Crystal	Space group	System	Functional	Result
SnGe₂As₂	P3̄m1	-	r2SCAN meta-GGA	net magnetization 0.00 μB per atom
Mn₃Li₂Te₄	C2/m	-	r2SCAN+rVV10	formation energy per atom -0.73 eV atom⁻¹
IrFe₃N	Pm3̄m	-	r2SCAN meta-GGA	density 10.97 g/cc; E_compound − E_competing phases 97 meV per atom; cohesive energy of the solid 5.25 eV atom⁻¹; density of states at the Fermi level 0.70 per eV per atom
TiOF (titanium(III) oxyfluoride)	P4/mmm	element: Li	r2SCAN meta-GGA	average binding energy of interstitial Li 0.73 eV atom⁻¹; average Li intercalation voltage 0.73 V; volume expansion upon Li insertion 38.0 %; energy above the convex hull of competing phases when fully loaded with lithium 270 meV per atom
KCO	I4/mmm	-	r2SCAN meta-GGA	formation energy per atom -0.93 eV atom⁻¹
Fe₂KP₂	I4/mmm	-	GGA-PBE	net magnetization 0.00 μB per atom
Mg₂LiIO₆	R3	-	GGA-PBE	calculated energy gap 2.61 eV
CaRhBi	I4/mmm	no spin	r2SCAN meta-GGA	formation energy per atom -0.65 eV atom⁻¹
Ru₂DyB₂	Fddd	-	GGA-PBE	formation energy per atom -0.54 eV atom⁻¹
HfBa₂F₈	Pnma	-	HSE06 hybrid DFT	formation energy per atom -4.07 eV atom⁻¹
K₂Cu₂CdC₆N₆	C2/m	-	PBEsol, on the structure from r2SCAN, of the electrons alone	n (PBEsol) 1.680; optical birefringence from the PBEsol functional 0.267
SnMg	P4/mmm	-	GGA-PBE	density 4.92 g/cc; cohesive energy of the solid 2.45 eV atom⁻¹; density of states at the Fermi level 0.43 per eV per atom
MgAgIn	F-43m	-	r2SCAN meta-GGA	density 5.99 g/cc; cohesive energy of the solid 2.44 eV atom⁻¹; density of states at the Fermi level 0.393 per eV per atom
Ba2CoRuO6	P63mc	-	r2SCAN+U	volume per atom 13.2 A^3/atom
Pd₆Lu₁₃	Im3̄	-	r2SCAN meta-GGA	volume per atom 24.9 A^3/atom
AcCoO3	Imma	-	r2SCAN+U	density 9.19 g/cc; E_compound − E_competing phases -64 meV per atom; density of states at the Fermi level 0.11 per eV per atom